(001)-oriented TaPt8 surface (space group I4/mmm, tetragonal), 5.9 Å film / DFT (LDA) (remark: doubtful: it includes the strain energy of another functional's geometry) / surface energy: 2.9 J/m²
strontium tungsten oxide (SrWO4) (space group P2/c, monoclinic), (010) slab, 5.8 Å film / DFT-r2SCAN (remark: doubtful: it includes the strain energy of another functional's geometry) / surface energy: 0.5 J/m²